DFT results

Within r2SCAN ΔSCF on r2SCAN+rVV10 geometries, a surface W atom (bonded to H and 10 W, and to Si of the adsorbate; level with the adsorbate-free surface's top heavy atom) beside reacted SiHCl3 (split into Cl2HSi (on W) and Cl (on W)) on uncovered (110) face of tungsten (θ = 0.88 nm⁻²) (remark: its lab check passed, but had no case like this; other products may be lower) is found to have a W 4f7/2 core-level binding energy relative to E_F (calibrated against one experimental peak) of 31.00 eV, a tungsten 4f7/2 core-electron binding energy shift (ΔCEBE) from the same level in the substrate of -0.39 eV, a W 4f7/2 XPS shift due to initial-state effects, measured from the substrate's own peak of -0.34 eV and a W 4f7/2 core-level shift from the substrate line (final-state part only) of -0.05 eV.